TiScN2 [R-3m, No. 166], (10-14)-oriented surface / r²SCAN / adsorption energy of whole H2 in r2SCAN: -0.11 eV
Al4Ag8Sr [I4/mmm, No. 139], (1 0 0)-oriented surface / r²SCAN / adsorption energy of whole H2 in r2SCAN: -0.07 eV
SrNb2O6 [P21/c], (101) surface / r²SCAN / adsorption energy of whole H2 in r2SCAN: -0.13 eV
hexagonal Laves phase zirconium dialuminide, (10-10)-oriented surface / r²SCAN / adsorption energy of whole H2 in r2SCAN: -0.38 eV
ZrHf4N4 [I4/m, No. 87], (0 0 1)-oriented surface / r²SCAN / adsorption energy of whole H2 in r2SCAN: -0.19 eV